First-principles data

Compound	Symmetry	System	Method	Remark	Result
beta-Ga2O3	C2/m	Be–Li defect pair (BeGa–LiGa), in its lowest form at each charge	r2SCAN	not checked against measurements	relaxation volume (charge 0) -1.2 Å³
GaAs	-	Na replacing Ga (NaGa), in its lowest form at each charge	DD-r2SCAN	-	relaxation volume (charge -1, Fermi level at the valence band top) 13.1 Å³; relaxation volume (charge -1, Fermi level at the conduction band bottom) -5.2 Å³; slope of the formation energy with tensile biaxial strain in the (001) plane (charge -1, Fermi level at the valence band top) -70 meV/%; slope of the formation energy with tensile strain under uniaxial stress along [110] (charge -1, Fermi level at the valence band top, minimum over orientations) -44 meV/%; slope of the formation energy with tensile strain under uniaxial stress along [110] (charge -1, Fermi level at the valence band top, maximum over orientations) -25 meV/%
alpha-quartz SiO2	P3221	F on O's site next to Hf on Si's site, in its lowest form at each charge	HSE06	not checked against measurements	relaxation volume (charge +1, Fermi level at the valence band top) 7.7 Å³; relaxation volume (charge +1, Fermi level at the conduction band bottom) 24.5 Å³; slope of the formation energy with tensile biaxial strain in the (001) plane (charge +1, Fermi level at the valence band top) -28 meV/%; slope of the formation energy with tensile strain under uniaxial stress along [100] (charge +1, Fermi level at the valence band top, minimum over orientations) -54 meV/%; slope of the formation energy with tensile strain under uniaxial stress along [100] (charge +1, Fermi level at the valence band top, maximum over orientations) 37 meV/%
HfZrO4	Pc	Ta on Hf's site next to interstitial H, an ordered alloy, in its lowest form at each charge	r2SCAN	not checked against measurements	relaxation volume (charge -2, Fermi level at the valence band top) 4.6 Å³; relaxation volume (charge -2, Fermi level at the conduction band bottom) 0.5 Å³; slope of the formation energy with tensile biaxial strain in the (001) plane (charge -2, Fermi level at the valence band top) -20 meV/%; slope of the formation energy with tensile strain under uniaxial stress along [100] (charge -2, Fermi level at the valence band top) 42 meV/%
rhombohedral perovskite LaAlO3	-	Hf–H defect pair (Hf_Al–H_i), in its lowest form at each charge	DD-r2SCAN	rough, as the host's stress is far from linear; not checked against measurements	relaxation volume (charge +1, Fermi level at the valence band top) 19.8 Å³; relaxation volume (charge +1, Fermi level at the conduction band bottom) 18.5 Å³
polar orthorhombic HfO2	Pca21	Sc–vacancy defect pair (ScHf–VO), in its lowest form at each charge	r2SCAN	not checked against measurements	relaxation volume (charge 0) -0.6 Å³
cubic ZnS	-	Al–vacancy defect pair (AlZn–VZn), in the lowest form on its migration path	HSE06	not checked against measurements	relaxation volume (charge -1, Fermi level at the valence band top) -8.5 Å³; relaxation volume (charge -1, Fermi level at the conduction band bottom) -18.6 Å³
GaSb	-	Ga–vacancy defect pair (GaSb–VSb), in its lowest form at each charge	r2SCAN	not checked against measurements	relaxation volume (charge 0) -24.3 Å³; slope of the formation energy with tensile biaxial strain in the (001) plane (charge 0, minimum over orientations) 51 meV/%; slope of the formation energy with tensile biaxial strain in the (001) plane (charge 0, maximum over orientations) 128 meV/%; slope of the formation energy with tensile strain under uniaxial stress along [110] (charge 0, minimum over orientations) -7 meV/%; slope of the formation energy with tensile strain under uniaxial stress along [110] (charge 0, maximum over orientations) 131 meV/%
hexagonal La2O3	P-3m1	interstitial Ta, in the lowest form on its migration path	r2SCAN	a rival form or path lies close; not checked against measurements	relaxation volume (charge +2, Fermi level at the valence band top) 17.8 Å³; relaxation volume (charge +2, Fermi level at the conduction band bottom) 18.4 Å³
sinoite (Si2N2O)	-	C–vacancy defect pair (CN–VO), in its lowest form at each charge	DD-r2SCAN	not checked against measurements	relaxation volume (charge -1, Fermi level at the valence band top) -1.0 Å³; relaxation volume (charge -1, Fermi level at the conduction band bottom) -11.1 Å³; slope of the formation energy with tensile biaxial strain in the (001) plane (charge -1, Fermi level at the valence band top) 122 meV/%; slope of the formation energy with tensile strain under uniaxial stress along [100] (charge -1, Fermi level at the valence band top) 132 meV/%
rutile SnO2	-	Al–In defect pair (AlSn–InSn), in its lowest form at each charge	HSE06	not checked against measurements	relaxation volume (charge -1, Fermi level at the valence band top) -2.4 Å³; relaxation volume (charge -1, Fermi level at the conduction band bottom) -11.2 Å³
monoclinic ZrO2	P21/c	C–Ge defect pair (CO–GeZr), in its lowest form at each charge	r2SCAN	not checked against measurements	relaxation volume (charge -2, Fermi level at the valence band top) 9.6 Å³; relaxation volume (charge -2, Fermi level at the conduction band bottom) 9.4 Å³; slope of the formation energy with tensile biaxial strain in the (001) plane (charge -2, Fermi level at the valence band top) -93 meV/%; slope of the formation energy with tensile strain under uniaxial stress along [100] (charge -2, Fermi level at the valence band top) -168 meV/%